In experiments on YTaO4 (phase not stated) at ambient pressure, the optical gap is 5.0 eV (luminescence excitation spectrum). GW (G0W0@PBE) gives YTaO4 (P-4m2) (at 6 GPa) a calculated band gap E_g of 3.61 eV.

DFT (r2SCAN) gives AuInSn (Cm) (+3% biaxial strain parallel to (001)) an average DOS within approximately ±0.2 eV of the Fermi level of 0.327 states/eV per atom, an E_strain of 11.53 meV/atom and a mean in-plane stress σ_∥ (positive = tensile) of 2.620 GPa.

SevenNet-l3i5 (machine-learned potential) gives Bi2CSe (Cm) (remark: doubtful: this method may have relaxed the cell to another structure than the given one) a volume per atom of 22.2 A^3/atom.

DFT (PBE) gives GeO2 (Pnma) (remark: doubtful) a m_h* (harmonic average over directions) of 3.651 m₀.